First-principles data

## Mg₄Cu₂S₅O (C2/m, #12)
DFT-PBEsol results
mean distance from the Mg site to its 7 nearest neighbours: 2.616 Å